DFT results

Calculations on Ca2NCl (calcium nitride chloride) (#166) with DD-RSH-CAM yield a calculated bandgap difference (lowest direct − fundamental, DD-RSH-CAM) of 0.01 eV. Calculations on Ba2OTe (#129) with DD-RSH-CAM with spin-orbit coupling yield a calculated bandgap difference (lowest direct − fundamental, DD-RSH-CAM) of 0.00 eV.